Formula	Space group	System	Theory	Remark	Result
KFeO2	P6322, No. 182	-	r2SCAN+U	-	ρ 2.77 g/cm^3
LiMgCu	I4mm	element: H	r²SCAN	-	calculated energy gap Eg of the hydrogen-filled host 0.00 eV
WMnB	P-62m	-	r²SCAN	-	bulk elastic modulus 289 GPa
MnFeBr4	P21212	-	a study of an altermagnet's splitting in HSE06 (with r2SCAN+U+rVV10's k-mesh correction)	from a coarse k-mesh	mean altermagnetic spin-splitting energy calculated with the HSE06 hybrid functional 0.067 eV